[HSE06] double tellurium vacancy on adjacent sites of one atomic plane in suspended monolayer 2H-MoTe2 (remark: a charge is only barely stable): maximum stable charge state = 1 e, minimum stable defect charge q_min = -2 e